Simulation summary

B4N3P in Cm, monoclinic
functional: PET-MAD-S 1.6+D3(BJ) (machine-learned potential)
E_form: -0.7 eV/atom